Computed values

When ScWC2 (P6_3/mmc) is calculated with DFT-r2SCAN, the volume is 11.1 A^3/atom.